First-principles data

a-HfO2 functionalized with OH at 6.7 groups/nm², surface Hf atom (bonded to 6 O, and to N of the adsorbate; 3.2 Å below the adsorbate-free surface's top heavy atom) beside intact adsorbed SiMe2(NMe2)2, coverage 0.84 × 10¹⁴ cm⁻²
functional: r2SCAN on r2SCAN+rVV10 geometries
remark: one small patch, and a learned potential made the glass
Bader charge of Hf (ground state): 2.62 e
Bader charge of Hf (with the core hole, counting its charge): 2.75 e